Formula, Case, Theory, Remark, Orientationally averaged ε_∞
"Al,F-codoped monoclinic ZrO₂ (P21/c) with Al on 12.5% of cation sites and F on 6.25% of anion sites", "cell and ions relaxed to zero stress, single Zr₂₈Al₄O₆₀F₄ SQS cell", DFT-HSE06, not checked against measurements, 4.25
"Ba-Nb co-doped m-ZrO₂ (P21/c), 3.12 cat% Ba and 6.25 cat% Nb", "cell and ions relaxed to zero stress, single Zr₂₉Nb₂BaO₆₄ SQS cell", r2SCAN+rVV10, not checked against measurements, 5.01
"lanthanum and silicon co-doped monoclinic Hf₀.₅Zr₀.₅O₂ (P21/c) on 6.25% and 3.12% of cation sites respectively, with 1.56% of O sites vacant for charge compensation", "cell and ions relaxed to zero stress, single Zr₁₅Hf₁₄La₂SiO₆₃ SQS cell", DFT-PBEsol, not checked against measurements, 5.00
t-phase HfO₂ (space group P42/nmc) with 25 cation% Ge, "cell and ions relaxed to zero stress, single Hf₂₄Ge₈O₆₄ SQS cell", DFT-r2SCAN, "not checked against measurements; the tetragonal cell is distorted, and is tetragonal only on average; the cell is held, and may deform if free", 4.54
"tetragonal (P42/nmc) HfO2 with Y on 12.5% of the cation sites, Si on 6.25% of the cation sites and compensating vacancies on 3.12% of the O sites", "stress-free, one quasi-random Hf26Y4Si2O62 cell", DFT-HSE06, "not checked against measurements; the tetragonal cell is distorted, and is tetragonal only on average; the cell is held, and may deform if free", 4.23
"tetragonal (P42/nmc) ZrO2 with Y on 12.5% of the cation sites and compensating vacancies on 3.12% of the O sites, with the dopants filling adjacent cation planes in turn, normal to the polar phase's a axis", "σ = 0, Zr₂₈Y₄O₆₂ supercell", DFT-HSE06, "the tetragonal cell is distorted, and is tetragonal only on average", 4.57
monoclinic HfO₂ (P21/c) alloyed with Ti at 3.12% of the metal sites, "cell and ions relaxed to zero stress, single Hf₃₁TiO₆₄ SQS cell", DFT-HSE06, not checked against measurements, 4.31
t-phase HfO₂ (space group P42/nmc) with 3.12 cation% Ce, "cell and ions relaxed to zero stress, single Hf₃₁CeO₆₄ SQS cell", DFT-HSE06, not checked against measurements, 4.51
t-phase Hf₀.₅Zr₀.₅O₂ (P42/nmc) with 6.25% Er (cation-site basis) and 1.56% compensating O vacancies (O-site basis), "cell and ions relaxed to zero stress, single Hf₁₅Zr₁₅Er₂O₆₃ SQS cell", DFT-HSE06, not checked against measurements, 4.55
t-phase HfO₂ (P42/nmc) with 6.25% Gd (cation-site basis) and 1.56% compensating O vacancies (O-site basis), "polar-phase (001) in-plane lattice, ε_∥ = 0%, this phase in its lowest-energy epitaxial orientation, single quasirandom Hf₃₀Gd₂O₆₃ supercell", DFT-PBEsol, "not checked against measurements; the tetragonal cell is distorted, and is tetragonal only on average", 5.06
Hf₀.₅Zr₀.₅O₂:Ca (9.38 cat%) in the monoclinic P21/c phase with compensating V_O on 4.69% of sites, "cell and ions relaxed to zero stress, single Zr₁₅Hf₁₄Ca₃O₆₁ SQS cell", r2SCAN+rVV10, not checked against measurements, 4.53
"polar orthorhombic (Pca21) ZrO2 with La on 6.25% of the cation sites, Ge on 3.12% of the cation sites and compensating vacancies on 1.56% of the O sites", "stress-free, one quasi-random Zr29La2GeO63 cell", DFT-HSE06, not checked against measurements; the polar phase is strongly distorted, 4.60